DFT results

Y₄AsTe₃ [I4/mmm], (100) slab, 15.0 Å film
functional: rev-vdW-DF2
remark: doubtful: it includes the strain energy of another functional's geometry
surface energy per unit area: 0.58 J/m2

SnMgSr [Pnma], (010) slab, 7.3 Å film
functional: PET-OMAD-S (machine-learned potential)
surface energy per unit area: 0.77 J/m2

Au5Ag7 [Pmm2]
functional: r2SCAN-L
density of states within about 0.4 eV of the Fermi energy: 0.268 states/eV per atom

Ta3Pd [Cmmm]
functional: PET-OMat-S (machine-learned potential)
E_form: -0.18 eV per atom

SrCa4Mg, (110) film, about 8 Å thick (on the ordered crystal's own axes), with Ba for the outermost Ca
functional: PBEsol
density of states within about 0.2 eV of the Fermi energy: 1.563 states/eV per atom

Ni₂Mo₃W₃ [P4mm], neutral W-on-Ni antisite defect (W_{Ni}) (next to 4 Mo and 8 W), 32-atom cell
functional: HSE06
density of states within about 0.4 eV of the Fermi energy: 0.632 states/eV per atom

hexagonal WSi₂, substitutional Gd impurity at the W site (Gd_{W}), 1 in 9
functional: PBEsol
substitution energy E_sub: 1.18 eV

BiVO₃ [Pnma], (100) slab, 11.2 Å film
functional: HSE06
total magnetic moment per atom: 0.40 μB/atom

Zr₂Lu₂O₇ [C2/m], (110) slab, 5.4 Å film
functional: r2SCAN+rVV10
ionization potential: 6.75 eV

Zn₂HgS₃ [P2₁]
functional: PBEsol
remark: doubtful: it relaxed to a cell whose proportions differ from the given one's by over 8%
E_form: -0.60 eV per atom

MnBaPF [P4/nmm]
functional: mBEEF
total magnetic moment per atom: 1.22 μB/atom

Ni₂Co₃ [R3̄m], (0001) slab, 10.0 Å film
functional: N12
remark: doubtful: it includes the strain energy of another functional's geometry
surface energy per unit area: 2.04 J/m2

Ni₂Nb [I4/mmm], (001) slab, 15.6 Å film
functional: r2SCAN
mean nearest-neighbor separation: 2.566 Å
separation of the film's two opposite outermost atomic planes: 14.19 Å
minimum nearest-neighbour distance: 2.551 Å

Al₈Cu [I4/mmm], (100) slab, 8.4 Å film
functional: rev-vdW-DF2
WF: 3.85 eV

ZnCu₃ [C2/m], neutral Cu-on-Zn antisite defect (Cu_{Zn}), 32-atom cell
functional: PBEsol
density of states within about 0.4 eV of the Fermi energy: 0.274 states/eV per atom

filled beta-Mn-type Ni₂Mo₃N, neutral C interstitial (Cᵢ), 24-atom cell
functional: HISS
remark: doubtful: the average over energy may be far from the value at the Fermi level itself, and can even change the other way
density of states within about 0.4 eV of the Fermi energy: 0.317 states/eV per atom

CaPb [P4/mmm]
functional: LDA
volume per atom: 27.3 Å³ per atom

PtSnTaS₆ [Cm], ultrathin sheet, 2 layers
functional: LDA
density of states within about 0.2 eV of the Fermi energy: 0.395 states/eV per atom

GaNi₂Y₂ [Immm], (100) slab, 6.2 Å film
functional: HSE06
remark: doubtful: it includes the strain energy of another functional's geometry
surface energy per unit area: 1.43 J/m2

Sr2MgZn [P4/mmm], (110) surface, 13.7 Å film
functional: r2SCAN+SOC
surface energy per unit area: 0.54 J/m2

Ga₂AlSi₃P₃ [Cm]
functional: LDA
remark: doubtful: it includes the strain energy of another functional's geometry
E_mix (ref. AlSiP and GaSiP, both R3m): 1.078 meV atom⁻¹

AlCr₂C [R3m], (112̄0) slab, 4.2 Å film
functional: PBEsol
mean nearest-neighbor separation: 2.039 Å
separation of the film's two opposite outermost atomic planes: 2.879 Å
minimum nearest-neighbour distance: 1.847 Å

Sn2GeSe6 [C2/m], sheet, 1 layer
functional: r2SCAN+D3(BJ)
E_form: -0.26 eV per atom

ScCrO4 [Cmcm], Mo substituting for Cr, 1 in 6
functional: PBEsol
density of states within about 0.4 eV of the Fermi energy: 0.340 states/eV per atom
near-EF spin polarization: 96.94 %
net spin magnetization integrated over the cell: 6 μ_B
largest local magnetic moment (spin contribution): 0.915 μ_B

WCo [R-3m], (11-20) surface, 4.0 Å film
functional: r2SCAN
surface energy per unit area: 2.62 J/m2

LaMg₄Ca₃ [P4/mmm], neutral vacancy on the Ca sublattice (V_{Ca}) (site 1 of 2), 32-atom cell, from the pure elements
functional: rev-vdW-DF2
remark: doubtful: it includes the strain energy of another functional's geometry
energy of formation: 1.42 eV

GaZn₇Ag₃Sr₃ [P1], far pair
functional: HSE06
remark: doubtful: it includes the strain energy of another functional's geometry
pair interaction energy (negative = attractive): 0.033 eV

Ca2InGaN2 [P4mm]
functional: r2SCAN
volume per atom: 17.1 Å³ per atom

Si₇CGe₆ [R3], substitutional Al impurity at the Si site (Al_{Si}) (site 2 of 3), 1 in 14
functional: HSE06
calculated widest band gap in the vicinity of the Fermi level: 0.909 eV
calculated HOMO-LUMO gap: 0.000 eV

Pd₂Pt₇ [P3̄1m], (0001) slab, 6.8 Å film
functional: HISS
density of states within about 0.2 eV of the Fermi energy: 0.684 states/eV per atom

AlCu₂Ni [I4̄m2], (100) slab, 9.1 Å film
functional: r2SCAN
density of states within about 0.2 eV of the Fermi energy: 0.442 states/eV per atom

Sn₂La₆NO [Fm3̄m], substitutional Ga impurity at the Sn site (Ga_{Sn}), 1 in 8
functional: PET-OMat-S (machine-learned potential)
substitution energy E_sub: 0.76 eV